DFT results

Task: estimate the r2SCAN+rVV10 result for AgMn2GaSe4 (Pmn21).
Answer: density ρ 5.10 g cm⁻³, E_compound − E_competing phases 13 meV per atom and cohesive energy of the solid 3.70 eV per atom

Q: What does r2SCAN+U give for CuNi3O4 (Pm-3m)?
A: The density ρ is 6.88 g cm⁻³, the E_compound − E_competing phases is 46 meV per atom and the DOS(E_F) is 0.18 per eV per atom.

Q: What does rev-vdW-DF2 give for ordered GeSe0.5S0.5 (Pmc21)?
A: The density ρ is 4.70 g cm⁻³.

Task: estimate the r2SCAN result for CsV3Bi4Te (P6/mmm).
Answer: density ρ 7.53 g cm⁻³, cohesive energy of the solid 3.16 eV per atom and DOS(E_F) 0.30 per eV per atom

Task: estimate the r2SCAN result for Na2Pd(SeO4)2 (P-1).
Answer: density ρ 3.76 g cm⁻³, E_compound − E_competing phases 11 meV per atom and cohesive energy of the solid 3.70 eV per atom

Q: What does r2SCAN give for LiSr2Mn2Sb4 (P4mm)?
A: The density ρ is 5.44 g cm⁻³, the cohesive energy of the solid is 3.17 eV per atom and the DOS(E_F) is 0.347 per eV per atom.

Task: estimate the r2SCAN result for ordered AlAs0.5P0.5 (P-4m2).
Answer: density ρ 3.06 g cm⁻³, E_compound − E_competing phases 7 meV per atom and cohesive energy of the solid 4.04 eV per atom

Task: estimate the r2SCAN result for LaBiIrO6 (P3).
Answer: density ρ 8.91 g cm⁻³ and cohesive energy of the solid 5.11 eV per atom

Task: estimate the r2SCAN result for ZrMnFe3P2 (Pmn21).
Answer: density ρ 6.98 g cm⁻³, cohesive energy of the solid 4.87 eV per atom and DOS(E_F) 0.565 per eV per atom

Task: estimate the r2SCAN+rVV10 result for Cs2PdI3Cl (Amm2).
Answer: density ρ 4.20 g cm⁻³, E_compound − E_competing phases 42 meV per atom and cohesive energy of the solid 2.93 eV per atom

Task: estimate the r2SCAN+rVV10 result for K2RuCl6 (I4/mmm).
Answer: density ρ 2.91 g cm⁻³, E_compound − E_competing phases -73 meV per atom and cohesive energy of the solid 3.37 eV per atom
As measured, K2RuCl6 (Fm-3m) has a density of 2.782 g/cm³.

Task: estimate the r2SCAN+D4 result for SbAsS2F2 (Pmc21).
Answer: density ρ 4.05 g cm⁻³ and E_compound − E_competing phases 86 meV per atom

Task: estimate the r2SCAN result for Mn4FeIr (P4mm).
Answer: density ρ 9.26 g cm⁻³, cohesive energy of the solid 4.24 eV per atom and DOS(E_F) 0.527 per eV per atom

Task: estimate the r2SCAN result for NdCu2Zn2Ga4 (P4/mmm).
Answer: density ρ 7.74 g cm⁻³ and DOS(E_F) 0.201 per eV per atom

Task: estimate the r2SCAN result for GdAuSn (F-43m).
Answer: density ρ 10.23 g cm⁻³, E_compound − E_competing phases -159 meV per atom and cohesive energy of the solid 4.48 eV per atom

Q: What does r2SCAN give for HfFe6Ga6 (Immm)?
A: The density ρ is 8.60 g cm⁻³, the E_compound − E_competing phases is -35 meV per atom, the cohesive energy of the solid is 4.20 eV per atom and the DOS(E_F) is 0.37 per eV per atom.